{"compound": "(110)-oriented SrTiO₃/BaZrO₃ perovskite superlattice", "system": "1 and 1 cation planes in turn, stress-free, space group Fmm2", "method": "r²SCAN+rVV10", "remark": "not checked against measurements", "effective coordination number of Ba": 11.5, "largest displacement of Ba from its ideal site [Å]": 0.09, "mean bond length of Zr [Å]": 2.085, "shortest bond of Zr [Å]": 2.050, "effective coordination number of Zr": 6, "largest displacement of Zr from its ideal site [Å]": 0.07}
{"compound": "HfO₂ (Pbcn, SG 60) with barium at 6.25% of cation sites, charge neutrality being kept by oxygen vacancies at 3.12% of oxygen sites", "system": "zero stress, one Hf₃₀Ba₂O₆₂ special quasirandom structure (SQS)", "method": "r²SCAN+rVV10", "effective coordination number of Ba": 7.3, "mean bond length of Ba [Å]": 2.659, "effective coordination number of Hf": 5.8, "mean bond length of Hf [Å]": 2.088, "effective coordination number of O": 2.9, "mean bond length of O [Å]": 2.092}
{"compound": "(110) SrO/BaO superlattice in the rock-salt structure", "system": "2 and 2 cation planes in turn, stress-free, space group Pmmn", "method": "r²SCAN+rVV10", "remark": "not checked against measurements", "effective coordination number of Ba": 5.9, "largest displacement of Ba from its ideal site [Å]": 0.04, "largest displacement of O from its ideal site [Å]": 0.15}
{"compound": "antipolar orthorhombic (Pbca) ZrO2 with Ba on 6.25% of the cation sites and compensating vacancies on 3.12% of the O sites", "system": "stress-free, one quasi-random Zr30Ba2O62 cell", "method": "r²SCAN+rVV10", "effective coordination number of Ba": 7.1, "mean bond length of Ba [Å]": 2.637, "effective coordination number of Zr": 6.5, "mean bond length of Zr [Å]": 2.141, "effective coordination number of O": 3.2, "mean bond length of O [Å]": 2.141}
{"compound": "Pca2₁ ZrO₂ with 3.12% Ba on cation sites, compensated by vacancies on 1.56% of O sites", "system": "film orientation (001), +1% biaxial strain, Zr₃₁BaO₆₃ simulation cell, one quasi-random structure", "method": "r²SCAN+rVV10", "effective coordination number of Ba": 7.0, "mean bond length of Ba [Å]": 2.609, "effective coordination number of Zr": 6.6, "mean bond length of Zr [Å]": 2.149, "effective coordination number of O": 3.3, "mean bond length of O [Å]": 2.150}
{"compound": "Ba-doped tetragonal (P42/nmc) HfO₂ with Ba on 3.12% of cation sites and compensating vacancies on 1.56% of O sites", "system": "Hf₃₁BaO₆₃ SQS supercell, one configuration, matched to the polar phase's (111) plane at -2% biaxial strain, own lowest-energy orientation", "method": "r²SCAN+rVV10", "remark": "the tetragonal cell is distorted, and is tetragonal only on average", "effective coordination number of Ba": 8.1, "mean bond length of Ba [Å]": 2.600, "effective coordination number of Hf": 6.7, "mean bond length of Hf [Å]": 2.126, "effective coordination number of O": 3.4, "mean bond length of O [Å]": 2.130}
{"compound": "Ba-doped m-ZrO₂ (P21/c), 6.25 cat% Ba, with 3.12% compensating O vacancies", "system": "Zr₃₀Ba₂O₆₂ SQS supercell, one configuration, matched to the polar phase's (001) plane at -2% biaxial strain, own lowest-energy orientation", "method": "r²SCAN+rVV10", "effective coordination number of Ba": 5.9, "mean bond length of Ba [Å]": 2.571, "effective coordination number of Zr": 6.4, "mean bond length of Zr [Å]": 2.121, "effective coordination number of O": 3.2, "mean bond length of O [Å]": 2.122}
{"compound": "Pca2₁ Hf₀.₅Zr₀.₅O₂ with 3.12% Ba on cation sites, compensated by vacancies on 1.56% of O sites", "system": "film orientation (111), +1% biaxial strain, Zr₁₆Hf₁₅BaO₆₃ simulation cell, one quasi-random structure", "method": "r²SCAN+rVV10", "effective coordination number of Ba": 7.0, "mean bond length of Ba [Å]": 2.604, "effective coordination number of Hf": 6.6, "mean bond length of Hf [Å]": 2.134, "effective coordination number of Zr": 6.6, "mean bond length of Zr [Å]": 2.148}
{"compound": "anatase TiO₂ supercell of 8 formula units with 2 Ti replaced by Ba and 2 O vacancies", "system": "stress-free P1̄ cell, most stable atomic arrangement found", "method": "PBEsol", "remark": "not checked against measurements; the anatase cell is probably only metastable", "effective coordination number of Ba": 6.5, "largest displacement of Ba from its ideal site [Å]": 0.64, "largest displacement of O from its ideal site [Å]": 1.53}
{"compound": "polar orthorhombic (Pca21) Hf0.5Zr0.5O2 with Ba on 6.25% of the cation sites and compensating vacancies on 3.12% of the O sites", "system": "stress-free, one quasi-random Hf15Zr15Ba2O62 cell", "method": "r²SCAN+rVV10", "effective coordination number of Ba": 6.8, "mean bond length of Ba [Å]": 2.607, "effective coordination number of Hf": 6.6, "mean bond length of Hf [Å]": 2.127, "effective coordination number of Zr": 6.4, "mean bond length of Zr [Å]": 2.138}
{"compound": "rutile-phase TiO₂ doped substitutionally with 1 Ba in place of Ti and interstitially with 2 H per 8 formula units", "system": "lowest-energy configuration found, relaxed to zero stress, space group Cm", "method": "r²SCAN+rVV10", "remark": "not checked against measurements; the rutile cell is partly reconstructed", "effective coordination number of Ba": 5.8, "largest displacement of Ba from its ideal site [Å]": 0.72, "largest displacement of O from its ideal site [Å]": 0.71, "mean bond length of H [Å]": 0.968, "shortest bond of H [Å]": 0.968, "effective coordination number of H": 1}
{"compound": "a (111) superlattice of perovskite SrTiO3 and BaTiO3", "system": "3 and 1 cation planes in turn, stress-free, space group Cm", "method": "r²SCAN+rVV10", "remark": "not checked against measurements", "effective coordination number of Ba": 12.0, "largest displacement of Ba from its ideal site [Å]": 0.05, "mean bond length of Ti [Å]": 1.952, "shortest bond of Ti [Å]": 1.891, "effective coordination number of Ti": 5.8, "largest displacement of Ti from its ideal site [Å]": 0.11}
{"compound": "Pca2₁ ZrO₂ with 9.38% Ba on cation sites, compensated by vacancies on 4.69% of O sites", "system": "zero stress, one Zr₂₉Ba₃O₆₁ special quasirandom structure (SQS)", "method": "r²SCAN+rVV10", "remark": "the polar phase is strongly distorted", "effective coordination number of Ba": 7.0, "mean bond length of Ba [Å]": 2.586, "effective coordination number of Zr": 6.3, "mean bond length of Zr [Å]": 2.138, "effective coordination number of O": 3.2, "mean bond length of O [Å]": 2.143}
{"compound": "(111)-oriented SrTiO₃/BaTiO₃ perovskite superlattice", "system": "2 and 2 cation planes in turn, stress-free, space group Cm", "method": "r²SCAN+rVV10", "remark": "not checked against measurements", "effective coordination number of Ba": 11.9, "largest displacement of Ba from its ideal site [Å]": 0.07, "mean bond length of Ti [Å]": 1.955, "shortest bond of Ti [Å]": 1.878, "effective coordination number of Ti": 5.6, "largest displacement of Ti from its ideal site [Å]": 0.15}
{"compound": "antipolar o-HfO₂ (Pbca) with 3.12% Ba cation substitution compensated by 1.56% vacancies on the O sublattice", "system": "zero stress, one Hf₃₁BaO₆₃ special quasirandom structure (SQS)", "method": "r²SCAN+rVV10", "effective coordination number of Ba": 7.3, "mean bond length of Ba [Å]": 2.612, "effective coordination number of Hf": 6.7, "mean bond length of Hf [Å]": 2.130, "effective coordination number of O": 3.3, "mean bond length of O [Å]": 2.129}